Calculations on Li7MgCu4Ge4 (space group P-43m) with r²SCAN+rVV10 yield an atomic volume of 13.1 Å^3/atom.
With Boltzmann equation in r²SCAN+rVV10, we obtain for orthorhombic CuGe2O5 (space group Pmma, no. 51) (temperature: 300) (remark: without scattering by spins) an average lattice thermal conductivity at 300 K from the Boltzmann transport equation with r2SCAN of 11.91 W/mK, a minimum over directions of the r2SCAN lattice thermal conductivity (LTC) at 300 K of 2.99 W/mK and a maximum-to-minimum directional phonon thermal conductivity ratio at 300 K from the r²SCAN functional of 9.3.
With r²SCAN+rVV10, we obtain for orthorhombic HInO2 (space group Pmn21, no. 31) a ρ_calc of 6.18 g cm⁻³, an E_hull (compound itself excluded from the hull) of -10 meV atom⁻¹ and a cohesive energy of 4.30 eV/atom. When it is measured, the density is 6.25 g/cm³ (X-ray density).
Calculations on monoclinic Se6ThZr (space group Pm, no. 6) with DD-r²SCANH with spin-orbit coupling yield a theoretical band gap of 1.69 eV.